Simulation summary

At the PBEsol level, GaAl2PAs2 (space group I-4m2) shows a volume of 22.0 Å³ per atom.